Computed values

Compound, Space group, System, Theory, Remark, Result
NiCu3Co4, Immm, -, EAM (force field), without LO-TO splitting, top zone-centre optical mode 305 1/cm
Ge2Cu3ZnO6, P4mm, on the lattice of Ge2Sn3ZnO6, LDA, -, mean density of states in a window of roughly ±0.4 eV centred on E_F 0.279 states/eV per atom; spin polarization around the Fermi energy -7.07 %
Ni2PdCu3Fe6, P4/mmm, -, SCAN+rVV10, -, mean density of states in a window of roughly ±0.4 eV centred on E_F 0.606 states/eV per atom; spin polarization around the Fermi energy -55.22 %; largest local magnetic moment (spin contribution) 2.944 μB
Bi3S3O2, I4/mmm, -, HSE06+D3(BJ), -, calculated electronic band gap 0.88 eV